Simulation summary

Within rev-vdW-DF2//r2SCAN+rVV10, the etch reaction BaF2(s) + HNMe2(g) → BaF(NMe2)(g) + HF(g) of BaF₂ in its bulk form [Fm-3m] (remark: only r2SCAN+rVV10 has a lab check's verdict) is found to have an overall energy of reaction per atom etched of 5.33 eV. Within r2SCAN+rVV10, the reaction Zr* + 4 F* + 4 SiI4(g) → ZrI4(g) + 4 SiFI3(g) at the added Zr atom (originally bonded to 6 F) on β-ZrF4(100) with one added ZrF4 unit (1.54 nm² cell) (remark: this method missed its lab check on which materials etch) is found to have an overall energy of reaction per atom etched of 0.89 eV.